{"compound": "Bi1 Ru1 V1", "space_group": "P4/nmm", "method": "r2SCAN+rVV10", "relaxation strain of the exfoliated layer [%]": 0.0, "repeat distance per layer in the bulk [Å]": 11.66, "closest interlayer contact distance [Å]": 4.14}
{"compound": "alpha-Bi2O2(SeO3)", "system": "N_O, 8d: 0.42, 0.15, 0.17", "method": "r2SCAN+rVV10 with HSE06 band edges", "full width at half maximum of the emission band at 300 K for electron capture at charge 0 [eV]": 0.59}
{"compound": "yttrium gallium garnet (Y3Ga5O12)", "system": "Si_Ga, 24d site (0.38, 0, 0.25), growth conditions most favorable to the defect", "method": "r2SCAN with HSE06 band edges", "charge-state +1 formation energy (EF at the VB maximum) [eV]": -3.90, "charge-state 0 formation energy (EF at the VB maximum) [eV]": 1.41}
{"compound": "Mg1 Se2 Zn1", "space_group": "P-4m2", "system": "Al_Zn", "method": "HSE06", "remark": "further charges may be stable", "(0/+) donor level above the valence band [eV]": 2.90, "(0/+) donor level below the conduction band [eV]": 0.04}
{"compound": "C10H10Na2O8S2", "space_group": "P21/c", "system": "N_O, defect on 4e at 0.18, 0.61, 0.84, at the chemical potentials of the phases the host would decompose to", "method": "r2SCAN+rVV10 with HSE06 band edges", "formation energy for EF in the middle of the band gap [eV]": 2.35}
{"compound": "Ge1 S2 Tl1", "space_group": "Pnma", "system": "N_S, 8d: 0.16, 0.5, 0.65", "method": "r2SCAN+rVV10 with HSE06 band edges", "number of unpaired electrons (q = +1)": 0.00, "number of unpaired electrons (q = 0)": 1, "number of unpaired electrons (q = -1)": 0.00}
{"compound": "O6 Sc1 Y3", "space_group": "R-3", "system": "O_i", "method": "r2SCAN with HSE06 band edges", "(0/+) donor level above the valence band [eV]": 0.90, "(0/+) donor level below the conduction band [eV]": 5.32, "(2-/0) transition level above the valence band [eV]": 2.43, "(2-/0) transition level below the conduction band [eV]": 3.78}
{"compound": "Ag1 Al1 Te4 Zn2", "space_group": "I-42m", "system": "Zn_Ag", "method": "r2SCAN+rVV10 with HSE06 band edges", "remark": "further charges may be stable", "(-/+) transition level above the valence band [eV]": 2.01, "(-/+) transition level below the conduction band [eV]": 0.07}